Calculated properties

Formula	Space group	Case	Theory	Remark	Result
argutite (GeO₂)	-	beryllium at the germanium position	DD-RSH-CAM	the host's gap may be too wide	transition level ε(0/2−) measured from the VBM 2.27 eV; transition level ε(0/2−) measured down from the CBM 2.93 eV
GaAl₃P₄	P-43m, #215	tantalum at the aluminum position, ordered alloy	G0W0@r2SCAN + r2SCAN relaxation energies	spin-orbit coupling matters here, and is left out; less sure for a partly filled d or f shell; not converged with the cell's size; not checked against measurements	transition level ε(2+/+) measured from the VBM 0.83 eV